Calculated properties

formula; space group; method; result
KGaGeO4; P31c; DFT (r2SCAN); "electrons per atom (filled shells, Ge 4s) 0.5; band centre from the valence band top (filled shells, Ge 4s) -6.69 eV; electrons per atom (filled shells, Ge 4p) 1.0; band centre from the valence band top (filled shells, Ge 4p) -3.42 eV; electrons per atom (filled shells, O 2p) 5.0; band centre from the valence band top (filled shells, O 2p) -1.71 eV"
Ag2Zn; P-3m1; DFT (r2SCAN); "electrons per atom (filled shells, Ag 4d) 9.9; band centre from the Fermi level (filled shells, Ag 4d) -5.00 eV; electrons per atom (filled shells, Zn 3d) 10; band centre from the Fermi level (filled shells, Zn 3d) -7.63 eV"
AgInSbSe4; Imma; r2SCAN+rVV10; "electrons per atom (filled shells, Ag 4d) 9.8; band centre from the Fermi level (filled shells, Ag 4d) -3.76 eV; electrons per atom (filled shells, In 5s) 1.0; band centre from the Fermi level (filled shells, In 5s) -6.35 eV; electrons per atom (filled shells, In 5p) 1.6; electrons per atom (filled shells, Sb 5s) 1.8"
FePaAsO5; C2/c; r2SCAN+U; "electrons per atom (filled shells, As 4s) 1.4; band centre from the valence band top (filled shells, As 4s) -7.41 eV; electrons per atom (filled shells, As 4p) 1.6; band centre from the valence band top (filled shells, As 4p) -4.78 eV; electrons per atom (filled shells, O 2p) 4.8; band centre from the valence band top (filled shells, O 2p) -3.42 eV"